Simulation summary

chalcopyrite CuAlTe<sub>2</sub>, (100) plane strained biaxially by +3%
functional: HSE06 hybrid DFT
calculated smallest direct gap: 1.992 eV
energy relative to the unstrained cell: 10.56 meV/atom
mean in-plane stress, positive in tension: 1.978 GPa
expt.: unstrained CuAlTe2 (chalcopyrite, I-42d): band gap 2.06 eV (300 K)

In<sub>3</sub>BP<sub>4</sub> in Pmm2
functional: QSGW
calculated smallest direct gap: 1.335 eV